Calculated properties

compound, symmetry, method, logarithmic volume derivative of the magnetic moment, K [GPa]
La5CoIn2, Pbam, r2SCAN meta-GGA, 7.75, 38.9
ScV2Ru3, P4/mmm, r2SCAN meta-GGA, 8.13, 212
Ca2ScWO6, P21/c, r2SCAN+U, 0.56, 164
TiTaNb2, F-43m, r2SCAN meta-GGA, 5.50, 154
Sc3As2, Pnma, r2SCAN meta-GGA, 0.66, 90.5
VCoB, P-62m, r2SCAN meta-GGA, 0.75, 276
Ti6MoCo5, Immm, r2SCAN meta-GGA, 2.64, 159
Mn5P4, I4/m, r2SCAN meta-GGA, 1.08, 43.3
Fe2Ge3, R-3c, r2SCAN meta-GGA, 2.55, 84.4
Ba3Sc2NbO9, P-3m1, r2SCAN meta-GGA, 0.49, 146
Mn2ScZrS6, R3, r2SCAN meta-GGA, 0.19, 83.0
YbCu3Fe4O12, Im-3, r2SCAN+U, 0.15, 209